DFT results

We ran HSE on a S-for-As substitution (site 1 of 2) in Al3PAsSb (No. 156) (1 in 8) (remark: doubtful) and found that its calculated widest gap near the Fermi level is 0.573 eV.
We ran r²SCAN on a neutral vacancy on the S sublattice (site 2 of 2) in SrCu2GeS4 (No. 154) (24-atom cell) and found that its calculated widest gap near the Fermi level is 1.559 eV and its calculated gap between filled and empty levels is 1.559 eV. In experiments on undoped SrCu2GeS4 (trigonal), the band gap is 2.8 eV.
We ran revTPSS on α-TeO2 (No. 92) and found that its calculated widest gap near the Fermi level is 3.091 eV and its calculated gap between filled and empty levels is 3.091 eV. As measured, TeO2 (P41212) has an optical gap of 3.75 eV (α).
We ran GFN1-xTB (tight binding) on a Sb-for-P substitution (site 1 of 3) in AlB4P3As2 (No. 160) (1 in 12) and found that its calculated widest gap near the Fermi level is 0.326 eV and its calculated gap between filled and empty levels is 0.326 eV.